Calculated properties

crystal; space group; method; remark; formation energy [eV per atom]
Fe3CoNi8; C2/m, monoclinic; r2SCAN; doubtful: it includes the strain energy of another functional's geometry; -0.12
Pt3Au2Ga2; R-3m; optB88-vdW; doubtful: it includes the strain energy of another functional's geometry; -0.28
SrGaAlSe4; P4/nbm, tetragonal; HSE06; -; -1.32
AuZn2; Immm; MS-PBEl; -; -0.20
WPt2SSe5; P3m1, trigonal; PET-OMat-S (machine-learned potential); doubtful: it includes the strain energy of another functional's geometry; -0.30
C4Cl3CoO4Si; R3; r²SCAN+D3(BJ); -; -0.94
GaGeTe3; P21/m, monoclinic; PBEsol; -; -0.11
CrRuGa; P3m1, trigonal; PBEsol; doubtful; -0.10
Fe2Sn; P63/mmc, hexagonal; BEEF-vdW; doubtful: it includes the strain energy of another functional's geometry; 0.23
C6H4BClF3AsO2; C2/c, monoclinic; rVV10; -; -0.73
Ca3Y; P4/mmm; r2SCAN; -; 0.09
ordered Ga0.5Al0.5Sb; Pmm2, orthorhombic; LDA; doubtful: it includes the strain energy of another functional's geometry; -0.14